formula; space group; system; theory; remark; result
wurtzite aluminium nitride; -; bismuth replacing aluminum; G0W0@r²SCAN + r²SCAN relaxation energies; "spin-orbit coupling matters here, and is left out; an unsure finite-size correction; the host's gap may be too narrow; not converged with the cell's size; not checked against measurements"; ε(2+/+) − Ev 2.11 eV
Ba interstitial in hydrogenated amorphous silicon carbonitride (a-SiCN:H, 39 at.% H); -; mean of per-cell minimum-energy sites; DD-PBE0 on r²SCAN geometries; "not checked against measurements; the glass is a bond-switching model"; ε(2+/0) − Ev 2.75 eV
monoclinic ZrHfO4; Pc; vacancy-vacancy pair (v_O–v_O), atomically ordered alloy, global-minimum geometry for each charge state q; DD-r²SCAN; "its two charges lie on unlike sites or axes; not checked against measurements"; "ε(2+/+) − Ev 4.15 eV; pressure derivative of the (+2/+1) level position above the valence-band maximum -5 meV/GPa; pressure coefficient of EC − ε(+2/+1) 18 meV/GPa"
Re-for-Mo substitution in a suspended 2H Janus MoSSe monolayer; -; -; r²SCAN+rVV10; such values missed their lab check; "ε(+/0) − Ev 1.16 eV; Ec − ε(+/0) 0.50 eV; absolute (+1/0) transition level (vacuum level = 0) -4.72 eV; ε(0/-) − Ev 1.94 eV; Ec − ε(0/-) -0.27 eV; absolute (0/-1) transition level (vacuum level = 0) -3.94 eV"
ferroelectric orthorhombic HfO2; -; interstitial B atom (B_i); r²SCAN with HSE06 band edges; "a lower state may be missing; the host's gap may be too narrow"; "ε(3+/+) − Ev 4.08 eV; Ec − ε(3+/+) 2.01 eV; ε(+/-) − Ev 4.23 eV; Ec − ε(+/-) 1.85 eV"
an adatom of Co on free-standing monolayer 2H-WSe2; -; -; HSE06; such values missed their lab check; "ε(+/0) − Ev 1.22 eV; Ec − ε(+/0) 0.86 eV; absolute (+1/0) transition level (vacuum level = 0) -4.26 eV"
4H-SiC; P63mc; S substituting for Si (S_Si), at the k site of Si, total magnetic moment 0 μ_B for q = +2 and 1 μ_B for q = +1; r²SCAN; "the same atoms are lower as another defect; this method missed its lab check"; "ε(2+/+) − Ev 1.59 eV; Ec − ε(2+/+) 1.02 eV"
Cl on S's site in free-standing monolayer WS2 (2H) under 2% biaxial tension; -; -; r²SCAN+rVV10; "depends on the cell's size; a carrier spreads over the cell; such values missed their lab check"; "ε(+/0) − Ev 1.01 eV; Ec − ε(+/0) 0.46 eV; absolute (+1/0) transition level (vacuum level = 0) -4.81 eV"
orthorhombic Si2N2O; Cmc21; H-B pair (H_i–B_Si), lowest formation energy configuration for each q; HSEsol; not checked against measurements; "ε(+/0) − Ev 0.16 eV; pressure derivative of the (+1/0) level position above the valence-band maximum 61 meV/GPa; pressure coefficient of EC − ε(+1/0) -2 meV/GPa"
MgO; -; Mn substituting for Mg (Mn_Mg), lowest formation energy configuration for each q; DD-r²SCAN; not checked against measurements; "ε(+/0) − Ev 3.49 eV; pressure derivative of the (+1/0) level position above the valence-band maximum 20 meV/GPa; pressure coefficient of EC − ε(+1/0) 44 meV/GPa"
free-standing 1T-ZrSe2 monolayer with Cl at the Se site; -; -; rev-vdW-DF2; "a shallow level, mostly set by the cell's size; depends on the cell's size; such values missed their lab check"; "ε(+/0) − Ev 0.30 eV; Ec − ε(+/0) 0.15 eV; absolute (+1/0) transition level (vacuum level = 0) -5.46 eV"
α-GeTe; R3m; Ti substituting for Ge (Ti_Ge); r²SCAN+rVV10 with HSE06 band edges; "spin-orbit coupling matters here, and is left out; less sure for a partly filled d or f shell; this method missed its lab check"; "ε(+/0) − Ev 0.34 eV; Ec − ε(+/0) 0.38 eV"
rutile SnO2; P42/mnm; interstitial B; HSE06 + a hydrogenic model with r²SCAN's band mass; "a lower state may be missing; the host's gap may be too narrow; this method missed its lab check"; "ε(3+/2+) − Ev 2.64 eV; Ec − ε(3+/2+) 0.22 eV; ε(2+/+) − Ev 2.76 eV; Ec − ε(2+/+) 0.10 eV; ε(+/0) − Ev 2.84 eV; Ec − ε(+/0) 0.03 eV"
3R-MoS2; R3m; Sb substituting for S (Sb_S), 3a site, CN = 3 (Mo), d_avg = 2.40 Å; HSE06 + a hydrogenic model with r²SCAN's band mass; not checked against measurements; "ε(0/-) − Ev 0.08 eV; Ec − ε(0/-) 1.25 eV"
bromine atom replacing selenium in a free-standing InSe monolayer; -; -; HSE06; "a shallow level, mostly set by the cell's size; depends on the cell's size; such values missed their lab check"; "ε(+/0) − Ev 1.87 eV; Ec − ε(+/0) 0.40 eV; absolute (+1/0) transition level (vacuum level = 0) -4.56 eV"
monoclinic ZnGaInO4; P2/m; interstitial F atom (F_i), ordered cations, spin moment of 3 μB in the +2 charge state and 2 μB in the +1 charge state, with the +1 state in a metastable geometry; HISS; "the same atoms are lower as another defect; this method missed its lab check"; "ε(2+/+) − Ev 0.53 eV; Ec − ε(2+/+) 3.52 eV"